Ba$_{6}$S$_{5}$ (C2/m) | SOGGA11 | formation energy -1.73 eV/atom
Ta$_{2}$CrSe$_{6}$ (C2/m) | hybrid DFT (HSE06) (remark: doubtful: it includes the strain energy of another functional's geometry) | formation energy -0.85 eV/atom
SiN (Pnnm) | DFT (PBEsol) | formation energy -0.97 eV/atom
Fe$_{3}$N$_{2}$ (Pnma) | SevenNet-l3i5 (machine-learned potential) | formation energy 0.01 eV/atom